Simulation summary

We ran PBE0-D3(BJ)//ωB97X-D3(BJ) on the gas-phase dissociative ionization e⁻ + SiMe3(NMe2) → SiMe3⁺ + NMe2 + 2 e⁻ (remark: not checked against measurements) and found that its minimum energy thermochemically required for the reaction at 0 K is 10.07 eV.
We ran PBE0-D3(BJ) on gaseous [Al(NHtBu)3]2 and found that its shortest centre–ligand Al–N bond length is 1.810 Å, its largest Al-N separation between central Al and a ligand N is 1.968 Å, its central Al atomic charge from intrinsic atomic orbitals is 1.11 e, its Bader charge of the central Al atom is 2.48 e and its internuclear distance between the central atoms is 2.866 Å.
When a metal with a share of the trapped electrons at an O vacancy holding one H (charge -1; with two electrons trapped on metals) in amorphous InGaZnO4 is calculated with LAK ΔSCF on r²SCAN geometries (remark: not checked against measurements; a learned potential made the glass; without the cell's charged background, about 0.2 eV higher per unit of positive charge; some sites may ionize in a larger cell; some sites aren't minima in HSE06; some sites include a lasting rearrangement of the glass; most sites are probably less stable than at charge +1), the mean Ga 2p core-level binding-energy shift over 25 Ga sites (relative to the Ga mean in the defect-free film) is -0.57 eV, the minimum Ga 2p core-level binding-energy shift over 25 Ga sites (relative to the Ga mean in the defect-free film) is -1.15 eV, the Ga 2p core-level shift (CLS) from the mean Ga 2p BE of the defect-free film, maximum across the 25 sites that are Ga is -0.04 eV, the mean In 3d core-level binding-energy shift over 36 In sites (relative to the In mean in the defect-free film) is -0.40 eV, the minimum In 3d core-level binding-energy shift over 36 In sites (relative to the In mean in the defect-free film) is -1.03 eV and the In 3d core-level shift (CLS) from the mean In 3d BE of the defect-free film, maximum across the 36 sites that are In is 0.44 eV.
When substitutional H_O in the Ti₃AlC(001)-electrode/a-HfO₂/Ti₃AlC(001)-electrode stack (at interface 1, 1.8 Å away from the last atomic plane of the electrode, bonded to 1×Al and 2×Hf, 7.2×10¹³ cm⁻²) is calculated with PBEsol (remark: one site in one model; not checked against measurements), the ΔE_f at the gate-electrode Fermi level, H₂ and O₂ molecules as references is 4.99 eV.
When anatase TiO2 with 1 Ca for Ti and 2 interstitial H in 16 formula units (lowest arrangement found, stress-free) is calculated with PBEsol (remark: the same calculation in r2SCAN+rVV10 missed its lab check; the rutile cell can't hold a distortion that may lower it; these methods wrongly put other TiO2 phases below rutile), the energy with the rutile phase taken as zero is -49.9 meV per formula unit.
We ran r2SCAN on an O atom (bonded to 4 Ga; to 3 Ga without the defect; 2.60 Å from the defect) at interstitial H (charge -1; as H on metal; nearest metals Zn at 1.7 Å, Ga at 1.9 Å, Ga at 2.5 Å, Ga at 2.8 Å and Zn at 3.1 Å) in In-Ga-Zn oxide (amorphous, 1:2:1 metal atomic ratio) (remark: such values missed their lab check; a learned potential made the glass; usually not the lowest form at this charge; includes a lasting rearrangement of the glass) and found that its C_Q (e²qQ/h) of ¹⁷O is 4.54 MHz and its quadrupolar asymmetry is 0.24.
We ran transition-state theory on rev-vdW-DF2//r²SCAN+rVV10 on the reaction MoO2Cl2 → MoO2Cl* + Cl* at a full inhibitor layer of butyltrihydroxysilane (bound by Si(nBu)(OH)3 → SiC4H11O3* + ½ H2; 5.6 per nm²) on clean TiN (100) facet (supercell area 1.78 nm², p_gas = 10 Pa) (remark: not checked against measurements; from a constrained structure, not a true saddle; its electronic state is in doubt; the final products' energy is unknown; with estimated vibrations) and found that its log10(r_net / s⁻¹) per site at 250 °C, competing reactions neglected is -55.4, its log10(r_net / s⁻¹) per site at 400 °C, competing reactions neglected is -43.5 and its log10(r_net / s⁻¹) per site at 550 °C, competing reactions neglected is -35.9.
When a Zn atom (with a share of the trapped electrons; neighbours O at 1.91, 2.00 and 2.04 Å; nearest metal In at 2.65 Å; 2.9 Å from the defect) at interstitial H (charge -1; as a hydroxyl; nearest metals Zn at 2.5 Å, In at 2.6 Å, In at 2.6 Å, Ga at 2.7 Å and Zn at 2.9 Å) in In-Ga-Zn oxide (amorphous, 5:1:6 metal atomic ratio) is calculated with r2SCAN (remark: a learned potential made the glass; it may ionize in a larger cell; metals trap two of the electrons, and in HSE06 such forms are almost never as stable as charge +1), the excess s-electron population in the atomic sphere over that of the same atom in the absence of the defect is 0.05.
We ran RPBE//rev-vdW-DF2 on RuO4 adsorbed on Al-terminated RuAl(100) precovered with 6.5 CH3 per nm² (1.07 nm² cell) (remark: the same calculation in rev-vdW-DF2 missed its lab check on clean surfaces; the surface itself rearranges; the layer rearranges into a higher form than its reference, and a lower one may exist) and found that its chemisorption or physisorption energy (negative if bound) is -3.40 eV and its weakening of adsorption relative to the clean surface (positive if weaker) is 2.84 eV.
We ran r²SCAN+rVV10 on a free-standing (110) film of 8 cation layers cut from polar orthorhombic (Pca21) ZrO2 (polar axis c, with 3 NH3 taken up on each face per 37 Å² cell) (remark: not checked against measurements) and found that its mean net Bader charge of surface O coordinated to 3 metal atoms is -1.32 e, its mean surface M–(μ_1-OH) distance is 2.07 Å and its net Bader charge averaged over surface OH units each bonded to 1 metal ion is -0.72 e.
We ran ωB97M-V/SMD//B3LYP-D4 with no outer waters on aqueous [MoOF4(H2O)] (distorted octahedral, singlet) and found that its Mo charge in Knizia's intrinsic atomic orbital scheme is 2.18 e, its average F ligand charge (IAO) is -0.48 e, its net charge on the water ligand from IAO population analysis is 0.13 e, its IAO partial charge on the oxo oxygen is -0.39 e and its intrinsic atomic orbital (IAO) charge of the most positive hydrogen is 0.442 e.
We ran ωB97M-V//r²SCAN+rVV10 on CH₃ adsorbate on a fluorinated α-Al₂O₃(0001) slab, 15.3 bridging F atoms/nm² (molecular adsorption, coverage 0.73 nm⁻²) (remark: not checked against measurements) and found that its E_slab+ads − E_slab − E_ads,free is -0.11 eV.
We ran ωB97M-V//r²SCAN+rVV10 with a CCSD(T) cluster correction on the reaction Si-H* + SiHCl3 → Si-Cl* + SiH2Cl2 on dimerized (100) face of Si₀.₅Ge₀.₅ (2×1 reconstruction, every dimer atom singly H-terminated) (in-plane cell area 1.22 nm²) (remark: not checked against measurements; one random arrangement of the alloy) and found that its reaction energy from the separated reactants to the adsorbed products is -0.30 eV, its reaction energy including product desorption, relative to the separated reactants is 0.00 eV and its desorption energy E_des of the gas-phase product is 0.29 eV.
When 3C-SiC (F-43m) with Te on 3.12% of the C sites (1.5×10²¹ cm⁻³) (periodic array of neutral dopants, at the undoped r2SCAN lattice, no spin-orbit coupling) is calculated with HSE06 on r²SCAN geometries (remark: not checked against measurements), the shift of the lowest split CBM level upon doping is -0.911 eV, the lowest-sublevel spectral weight of the split conduction band minimum (CBM) is 32 %, the doping-induced shift of the second-lowest level of the split conduction band edge is 0.027 eV and the spectral weight (split conduction band edge, 2nd-lowest level) is 66 %.
We ran r²SCAN+rVV10 on r²SCAN geometries on one Ca interstitial in FSG (SiOF) with 7% F (charge q = +2, E_F − E_VBM = E_g/2, mean of the per-cell minimum-energy sites) (remark: not checked against measurements; the glass is a bond-switching model) and found that its heat of solution relative to bulk Ca is -2.19 eV and its formation energy with μ_Ca set to the energy of an isolated Ca atom is -4.42 eV.
We ran r²SCAN+rVV10//rev-vdW-DF2 on decomposition of surface-bound CHCCHCHCHC to CCHCHCHC* and CH* on Ru/Si-terminated CsCl-type RuSi (110) (remark: the same calculation in rev-vdW-DF2 missed its lab check; the barrier may be too low, as DFT didn't follow the whole path) and found that its activation barrier relative to the adsorbed reactant is 1.56 eV.
We ran r²SCAN+rVV10 on the etch step (*O)2(*SiH)SiF + HF(g) → (*O)(*SiH)SiF2 + *OH (HF breaking the Si-O back bond; O inserted in two of its back bonds) on Si(100)-(2×1), with one H on each dimer atom (1.18 nm² cell) (remark: its k-points omit Γ, so the gap may be too wide) and found that its calculated energy gap E_g of the thin slab with its surface states prior to the reaction is 1.78 eV and its calculated electronic gap of the thin slab model with surface-bound products, counting surface states is 1.85 eV.
When the reaction GeH4(g) → GeH3* + H* (dissociative adsorption; GeH3 goes to the Ge atom and H to the Ga atom) at the two atoms of one dimer (bare Ge and bare Ga) on clean (001) surface of germanium with 2×1 periodicity (in-plane supercell area 2.56 nm²) is calculated with r²SCAN+rVV10 (remark: this method missed its lab check on barriers; a lower path may exist), the energy barrier measured from the adsorbed state is 0.82 eV, the E_TS relative to separated reactants is 0.44 eV, the E_a,rev is 1.56 eV and the effective energy barrier (largest climb from any state to any later state on the path) is 0.82 eV.
We ran ωB97X-D3(BJ) on gaseous In(OiPr)3 (name: triisopropoxoindium) and found that its zero-point energy correction is 8.048 eV.
When the gas-phase ligand exchange Mo(CH2CHCH2)Cp(CO)2 + Zn(C2H5)2 → Mo(C2H5)Cp(CO)2 + Zn(CH2CHCH2)(C2H5) is calculated with ωB97X-D3(BJ), the length of the new molybdenum–carbon bond in the first reaction product is 2.18 Å, the Mo–C Mayer bond order in the first product (new bond) is 0.90, the Mo Hirshfeld charge (first product) is 0.36 e, the r_Zn–C (new bond in product 2) is 1.96 Å, the Mayer bond order of the second product's new zinc–carbon bond is 1.02 and the Hirshfeld charge of the zinc atom in the second product is 0.49 e.
We ran PBEsol on Zr at the Cu(111)/TiN(111) coincidence interface with N-terminated TiN (1 solute per 0.66 nm², 4:3 surface unit cell match, twist angle 30°, TiN strain -2.4% and -2.4%) (remark: the same calculation in r2SCAN missed its lab check; an idealized interface, with no sites tried inside the TiN; the two sides sheared, so it depends on the coverage) and found that its Rice-Wang ΔW_sep per solute, solute retained on the cleaved TiN surface (< 0 embrittling) is -2.15 eV.
We ran r²SCAN+rVV10//rev-vdW-DF2 on CH₃* + O* → CH₂* + OH* on Rh(111) (remark: not checked against measurements; the slab's lower magnetic state isn't used) and found that its reaction energy E_rxn, non-interacting separate adsorbates is 0.05 eV.
When the gas-phase reaction e + Se(OH) → Se⁺ + OH + 2e is calculated with CCSD(T)//ωB97X-D3(BJ) (remark: not checked against measurements), the minimum energy thermochemically required for the reaction at 0 K is 12.36 eV.
When wurtzite AlN co-doped with Zn (8.33% of cation sites) and Si (8.33% of cation sites) ((0001)-oriented film at -2% biaxial strain, single Al₄₀Zn₄Si₄N₄₈ special quasirandom structure) is calculated with r²SCAN+rVV10 (remark: not checked against measurements), the unit-cell dimension a is 3.039 Å and the unit-cell edge c is 5.043 Å.